First-principles data

rupture of the Si–N linkage of Si(OH)3–NH2 (a molecular model of silicon nitride) on reaction with the F⁻ ion in water, 4 additional explicit H₂O, etchant at 1 mol L⁻¹, associative reaction path / ωB97M-V/C-PCM//B3LYP-D4 (remark: this method missed its lab check) / ΔG(INT3, adduct) vs. separated reactants at 25 °C: 9.2 kJ/mol / Gibbs free energy of the fourth transition state (Si-N bond cleavage) relative to the separated reactants at 25 °C: 12.7 kJ/mol / G(product complex) − G(separated reactants) at 25 °C: -32.0 kJ/mol
substitutional Al (Si site, 4.2 Å deep) in Si-terminated RhSi(011) (MnP prototype), lattice constants ordered b < a < c / r2SCAN+rVV10 on rescaled rev-vdW-DF2 geometries (remark: the same calculation in rev-vdW-DF2 missed its lab check on pure metals) / substitution energy of Al for Si relative to bulk Al and bulk Si: 0.28 eV
ceria (CeO2), Na_Ce center / HSE06 / nearest-neighbor Na-O distance (charge state +1): 2.18 Å / off-centre displacement of the Na atom at charge +1: 0.56 Å / nearest-neighbor Na-O distance (charge state 0): 2.26 Å / off-centre displacement of the Na atom at charge 0: 0.38 Å / nearest-neighbor Na-O distance (charge state -3): 2.51 Å / off-centre displacement of the Na atom at charge -3: 0.00 Å
isolated neutral K–Sr atom pair, lowest state found, E(AB) − E(A) − E(B) / scalar-relativistic Hartree-Fock (remark: not checked against measurements) / interaction energy at a separation of 3.25 Å: 0.887 eV / interaction energy at a separation of 3.5 Å: 0.527 eV / interaction energy at a separation of 3.75 Å: 0.286 eV / interaction energy at a separation of 4 Å: 0.136 eV
a 6-atom Pd cluster on Cu(111), lowest form found, unreacted with the surface / RPBE (remark: the same calculation in r2SCAN+rVV10 missed its lab check; a larger cell may hold a lower, longer shape; this method wrongly makes the bulk metal magnetic) / E_f/atom, referenced to the bulk metal: 0.23 eV
CH3NCCH2 adsorbed on Si-terminated IrSi(011) (axes b < a < c) / RPBE//rev-vdW-DF2 (remark: the same calculation in rev-vdW-DF2 missed its lab check on binding energies) / harmonic free energy of adsorption at 10 Pa and 200 °C: -0.13 eV / harmonic free energy of adsorption at 10 Pa and 300 °C: 0.17 eV / harmonic free energy of adsorption at 10 Pa and 400 °C: 0.47 eV
step SiI(ad) + H(ad) → HI(ad) + Si(ad) on the Ni termination of δ-Ni2Si(100) in the b < a < c cell setting / r2SCAN+rVV10//rev-vdW-DF2 (remark: not checked against measurements; a bond is so stretched that an adsorbate may be little more than its pieces; the surface itself rearranges) / ΔE_rxn (species adsorbed separately): 1.14 eV
Σ9 (221)[1-10] symmetric tilt grain boundary in CsCl-type IrAl / PBEsol (remark: not checked against measurements) / σGB (grain boundary energy): 1.464 J/m²
gas-phase reaction Al(N(CH3)2)3 → Al(CH3NCH2)(N(CH3)2)2 + H / a collision-limit estimate on r2SCAN-D4//PBE0-D3(BJ) with Lindemann falloff (remark: not checked against measurements) / upper-limit log10 k (k in s⁻¹) at 300 °C with 100 Pa of N2 as bath gas: -14.6
a Si vacancy with added 3 H near the interface of SiO2 on Si(001) (model 3), 3.4 Å into the Si from interface 1 / r2SCAN (remark: one site in one model; this method missed its lab check) / relaxed Si-H bond length, charge 0: 1.491 Å / Si-H stretch harmonic vibrational frequency in the 0 charge state: 2150 1/cm / Si-H stretching-mode wavenumber including anharmonicity, charge state 0: 2067 1/cm / harmonic Si–D stretching frequency, charge state 0: 1547 1/cm / Si-D stretch frequency including anharmonicity, defect charge 0: 1504 1/cm
amorphous In-Ga-Zn oxide (In:Ga:Zn = 3:2:1), In atom (neighbours O at 2.14, 2.14, 2.19, 2.20 and 2.31 Å; H at 1.86 Å; nearest metal Ga at 3.01 Å; 1.86 Å from the defect) at an O vacancy holding one H (charge +1; as H on metal; the missing O was bonded to 3 In and 1 Ga; nearest metals Ga at 2.1 Å, In at 2.2 Å, In at 2.3 Å, In at 2.6 Å and Zn at 3.6 Å) / r2SCAN ΔSCF (remark: not checked against measurements; a learned potential made the glass; without the cell's charged background, about 0.2 eV higher per unit of positive charge) / ΔBE(In 3d) relative to the In mean in the defect-free film: -0.02 eV
H at the Σ3 (111)[1-10] symmetric tilt grain boundary (coherent twin) in fcc Rh, 1.33 solute atoms per nm² / PBEsol (remark: the same calculation in r2SCAN missed its lab check; the solute's site lies off the boundary plane) / min. E_seg, E(most stable segregation site) − E(most stable site in bulk Rh): 0.01 eV
the aqueous cleavage of the Hf-O bond of Hf(OH)3-OHf(OH)3 (a cluster model of HfO2) by HF, 3 further explicit waters, etchant at 1 mol/L, a path on which the metal first binds the new group / LC-ωPBE-D3(BJ)/SMD//B3LYP-D4 (remark: this method missed its lab check; includes the metal's uptake of water; the metal may hold too few waters; forms with a further bridge, which can be much lower, were left out) / Gibbs free energy of the reactant complex relative to the separated reactants at 25 °C: -87.3 kJ/mol / free energy of the Hf–F bond-forming transition state TS1 relative to the isolated reactants at 25 °C: -68.9 kJ/mol / ΔG of the intermediate vs. separated reactants (bond intact, new ligand other than H2O on the metal, 25 °C): -150.4 kJ/mol / free energy of the second transition state (Hf–O bond breaking and hydrogen transfer) with respect to the isolated reactants at 25 °C: -93.3 kJ/mol / G(product complex) − G(separated reactants) at 25 °C: -109.1 kJ/mol
surface reaction CH2CCH2(ads) → CH2CCH(ads) + H(ads) on the Mo/N-terminated (001) plane of β-Mo2N / rev-vdW-DF2 / C–H distance in the transition state, breaking bond: 1.73 Å / magnitude of the TS imaginary frequency with the slab atoms held fixed: 656 1/cm / transition-state net Bader charge of the adsorbate: -1.16 e / ΔZPE‡ (forward): -0.12 eV
isolated neutral Sr–Bi atom pair, lowest electronic state found, unrestricted calculation / scalar-relativistic r2SCAN / ⟨S²⟩(R = 0.35 Å): 0.75 / ⟨S²⟩(R = 0.4 Å): 3.77 / ⟨S²⟩(R = 0.45 Å): 8.76 / ⟨S²⟩(R = 0.5 Å): 9.65 / ⟨S²⟩(R = 0.6 Å): 3.77 / ⟨S²⟩(R = 0.7 Å): 0.75
M-phase (P21/c) Hf0.5Zr0.5O2 (111) film with 5 layers of metal ions and vacuum on both sides, Hf and Zr ordered on alternate planes, bare slab biaxially strained by +3% / r2SCAN+rVV10 (remark: not checked against measurements) / interlayer separation Δz between cation planes 1 and 2 (plane 1 at the surface, two-face average): 2.747 Å / interlayer separation Δz between cation planes 2 and 3 (plane 1 at the surface, two-face average): 2.760 Å
quartz (SiO2) (#154), Vac_Si-C_Si, charge -3, spin 1/2, about C1 symmetry, nucleus: Si with 4 O at 1.60 to 1.62 Å, part of the defect, 4.0 Å from the atom with the most spin / DD-PBE0 on HSE06 geometries (remark: HSE06, which gave the structure, may spread the hole too far) / Voronoi spin population of the atom: 0.000 electrons
monoclinic (P21/c) HfO2 with Zr on 50% of the cation sites, the dopants successively filling adjacent cation planes perpendicular to the polar phase's b axis, supercell of Hf16Zr16O64, σij = 0 for all components / LDA / mean static dielectric constant at fixed strain: 18.5 / smallest eigenvalue of the static εr tensor at zero strain change: 15.1 / intermediate principal static dielectric constant at constant strain: 19.2 / largest principal static relative permittivity ε^S: 21.2
molecular O2 interstitial defect in amorphous GaZnO (Ga/Zn = 1/5), charge -1, as a superoxide ion, with O bonded to Zn at 1.99 Å, and O bonded to Zn at 2.12 Å / r2SCAN (remark: a learned potential made the glass) / O–O bond distance: 1.328 Å / highest harmonic frequency from a partial Hessian of the defect atoms only: 1171 1/cm / average net Bader charge on that O: -0.42 e
amorphous SiC:H with a hydrogen content of 42 at.% (simulation cell Si40C44H60), reaction Si-H + NH3 → Si-NH2 + H2 of one molecule with one Si-H bond, at one 1.5 Å bond picked for a low transition state, with the attacked Si bonded to 1 H and 3 C, and the leaving H to 1 Si, in the product / r2SCAN+rVV10 (remark: the glass is a bond-switching model) / QTAIM charge of the attacked Si center: 2.84 e / q_Bader(N of the molecule): -1.58 e
gaseous HfF4(NHMe2), name: (dimethylamine)tetrafluorohafnium / ωB97X-D3(BJ) / Hirshfeld charge q(Hf): 0.88 e / Hirshfeld (stockholder) charge of each F atom: -0.29 e / Hirshfeld charge on the dimethylamine ligand: 0.28 e
interstitial oxygen in amorphous indium gallium oxide (In:Ga = 1:5), at a site where it rests at charge 0 as a peroxide ion, with O bonded to Ga at 1.96 Å, Ga at 1.98 Å, and O bonded to In at 2.06 Å, In at 2.26 Å / DD-PBE0 (remark: a learned potential made the glass; not checked against measurements, and a related check on crystals missed; a single hole may be bound too weakly; one site in one model) / (0/−1) CTL below the CBM: 1.47 eV / (−1/−2) CTL below the CBM: 2.37 eV / (0/−1) CTL above the VBM: 2.75 eV / (−1/−2) CTL above the VBM: 1.86 eV
gas-phase ligand exchange SiCl4 + Al(N(CH3)2)3 → SiCl3N(CH3)2 + Al(N(CH3)2)2Cl / PW6B95-D3(BJ)//ωB97X-D3(BJ) (remark: not checked against measurements) / enthalpy barrier at 298 K with respect to the free reactants on the singlet potential energy surface: 3.8 kJ/mol
amorphous HfO2 with 6.7 OH per nm², dichlorobis(cyclopentadienyl)hafnium adsorbed on a full inhibitor layer of (dimethylamino)trimethylsilane (bound by SiMe3(NMe2) + H* → SiC3H9* + C2H7N; 2.5 per nm²), 1.19 nm² cell, gas at 10 Pa / transition-state theory on rev-vdW-DF2//r2SCAN+rVV10 (remark: not checked against measurements; one patch of a glass that a learned potential made; with estimated vibrations) / common logarithm of the fraction of sites occupied by the intact molecule at equilibrium at 250 °C, disregarding reactions: -8.3
gas-phase dissociative electron attachment e⁻ + n-C4F9 → C2F5 + C2F4⁻, parent molecule: nonafluorobutyl radical / B2GP-PLYP-D3(BJ)//ωB97X-D3(BJ) (remark: not checked against measurements) / thermochemical threshold at 0 K: 1.58 eV
amorphous Ga2O3, O atom (bonded to 3 Ga; 2.92 Å from the defect) at interstitial H (charge -1; as H on metal; nearest metals Ga at 1.5 Å, Ga at 2.3 Å, Ga at 3.0 Å, Ga at 3.4 Å and Ga at 3.5 Å) / LAK on r2SCAN geometries (remark: such values missed their lab check; a learned potential made the glass; usually not the lowest form at this charge; includes a lasting rearrangement of the glass) / ¹⁷O quadrupolar coupling constant C_Q: 3.75 MHz
O vacancy in the near-interface region of a SiO2/Si3N4 heterostructure, distance to interface 1 = 0.4 Å, in a-SiO2, Si coordination number 2 / TASK (remark: one site in one model; one charge is only metastable; not converged with the cell's size; the same calculation in HSE06 missed its lab check) / (+2/+1) charge transition level above the VBM of amorphous Si3N4: -0.26 eV / (+2/0) charge transition level above the VBM of amorphous Si3N4: -0.58 eV
amorphous InGaZnO4 (cooled at 270 K/ps), In atom (with a share of the trapped electrons; neighbours O at 2.16, 2.20, 2.25 and 2.30 Å; nearest metal Zn at 2.64 Å; 5.22 Å from the defect) at interstitial H (charge -1; as a hydroxyl; nearest metals Ga at 2.5 Å, Ga at 2.6 Å, Zn at 2.6 Å, Ga at 2.8 Å and Zn at 2.9 Å) / r2SCAN (remark: such values missed their lab check, which had only other elements; a learned potential made the glass; it may ionize in a larger cell; metals trap two of the electrons, and in HSE06 such forms are almost never as stable as charge +1) / quadrupole coupling constant C_Q of ¹¹⁵In: 167 MHz / EFG asymmetry parameter η: 0.47
ionization of [V(OH)(H2O)5]²⁺ in water to H⁺ and the conjugate base [V(OH)2(H2O)4]⁺ / ωB97M-V/C-PCM//B3LYP-D4 with no outer waters and a literature proton hydration energy (remark: the same calculation in ωB97M-V/SMD missed its lab check) / acid dissociation exponent at 25 °C: -3.5
the gas-phase ion-pair formation e⁻ + AlMe(OSiMe3) → AlMe⁺ + OSiMe3⁻ + e⁻ / PBE0-D3(BJ)//ωB97X-D3(BJ) (remark: not checked against measurements) / thermochemical threshold at 0 K: 9.10 eV
Sc-doped monoclinic HfO2 (P21/c) with Sc on 18.8% of cation sites and charge-compensating vacancies on 4.69% of O sites, stress-free, Hf26Sc6O61 SQS supercell, one configuration / r2SCAN (remark: not checked against measurements; the polar phase is strongly distorted; a more distorted form of the stress-free polar phase is lower) / energy referenced to the polar Pca21 structure: -62.0 meV per formula unit
3C-SiC (F-43m), Fe on C's site / r2SCAN / nearest-neighbor Fe-C distance (charge state +3): 2.02 Å / off-centre displacement of the Fe atom at charge +3: 1.55 Å / nearest-neighbor Fe-Si distance (charge state +2): 2.15 Å / off-centre displacement of the Fe atom at charge +2: 1.05 Å / nearest-neighbor Fe-Si distance (charge state +1): 2.10 Å / off-centre displacement of the Fe atom at charge +1: 1.17 Å